With r2SCAN, we obtain for the (110) surface of RhPd4Ni4 in I4/mmm (11.2 Å film) a WF of 4.8 eV.

Calculations on a slab model of the (10-10) surface of IrPt2 (≈12-Å-thick layer, film plane {211} in the underlying cubic frame, outermost Pt exchanged for Pd) with PBEsol yield a WF of 5.2 eV.

With PBEsol, we obtain for a (100) film of Rh5Ge3 (about 14 Å thick, with Pt for the outermost Rh) a WF of 4.9 eV.

Calculations on Sc5Ru4Rh (110) in P4/mmm, no. 123 (film 9.0 angstroms in thickness) with PBEsol yield a WF of 4.1 eV.

Calculations on Ta6Al7 (10-11) in R-3m, no. 166 (film 13.1 angstroms in thickness) with HSE06 yield a WF of 4.0 eV.

With r2SCAN, we obtain for a niobium dopant on a tantalum site in a sheet of Hf2TaSSe5 (sublattice concentration 1/5) a WF of 5.0 eV.

Calculations on the (101) surface of CoGe2 in I4/mcm (5.6 Å film) with HSE06 yield a WF of 4.7 eV.

Calculations on Nb5Mo (110) in P4/mmm, no. 123 (film 6.9 angstroms in thickness) with SOGGA yield a WF of 4.6 eV.